Computed values

Mo thermal ALD process MoBr₄/HI/H₂ on Mo(110), doses: 10 Pa for 2 s then 100 Pa for 10 s then 100 Pa for 10 s, with 5 s purges by a mean-field microkinetic model on RPBE//rev-vdW-DF2 (worse than guessing on published processes) (remark: this model missed its lab check; self-limited growth) -> net Mo GPC at 300 °C 0.46 atoms/nm²